First-principles data

Cu(111) surface carrying 18.2 adsorbed sulfur atoms per nm², with no termination before adsorption, 0.66 nm² cell
functional: r²SCAN+rVV10
remark: a rebuilt layer, which a real surface needn't reach; from a provisional projection
mean ICOHP of the intact Cu–Cu back bonds before modification, for surface Cu bonded to 1 S of the added atoms: -0.83 eV
average back-bond ICOHP to Cu after surface modification (unbroken bonds, surface Cu with 1 added S): -0.79 eV